Computed values

| compound | symmetry | case | functional | result |
|---|---|---|---|---|
| Ag3Co3Sn2 | R-3m | - | PET-OMat-S (machine-learned potential) | bulk modulus 102 GPa |
| Pb$_{2}$TiRuO$_{6}$ | Pmm2 | - | AM05 | largest spin moment on one atom 0.436 μB |
| FeNiGe$_{2}$ | Pmc2$_{1}$ | -0.75% (001) biaxial strain | PBE | lattice constant a 3.249 Å; lattice constant b 5.988 Å; lattice constant c 5.559 Å; density 7.978 g/cm³; mean distance to the nearest neighbour 2.359 Å; shortest distance from Ge to its first shell of neighbours 2.352 Å |
| Ga$_{2}$AlBAs$_{4}$ | Pm | uniaxial strain ε = +0.75% along [100] | PBE | longest distance from Al to its first shell of neighbours 2.474 Å; mean transverse strain -0.222 % |
| NiGa2Te4 | P-42m | - | PET-OMat-S (machine-learned potential) | volume 29.7 Å³ per atom |
| CsCaH3 | Pm-3m | - | LDA | volume 17.8 Å³ per atom |
| Rh3Cu3Ni2 | R-3m | - | revPBE | density of states within about 0.2 eV of the Fermi level 1.386 states/eV per atom; spin polarisation near the Fermi level -30.68 %; largest spin moment on one atom 0.506 μB |
| SiC$_{2}$ | P$\bar{3}$m1 | +0.5% (0001) biaxial strain | PBEsol0 | computed smallest direct gap 3.793 eV |